Task: estimate the PBEsol on HSE06 geometries result for Au on Ga's site in zinc-blende GaAs (space group F-43m) (charge +1, spin 3/2, about C3v symmetry) (remark: the ground state is unsure; not a gapped ground state in this method).
Answer: total arsenic spin population 2.13 electrons, total gold spin population 0.37 electrons and total gallium spin population 0.50 electrons

Task: estimate the DD-PBE0 on HSE06 geometries result for an As–B defect pair (As_{N}–B_{Ga}) in gallium nitride (GaN) (+1 charge state, S = 1/2, symmetry close to Cs).
Answer: total arsenic spin population 0.36 electrons, total boron spin population 0.07 electrons, total gallium spin population 0.07 electrons and total nitrogen spin population 0.50 electrons